| crystal | symmetry | theory | cell volume per atom [Å³ per atom] |
|---|---|---|---|
| PuBa2NaO6 | Fm-3m, cubic | r2SCAN | 15.5 |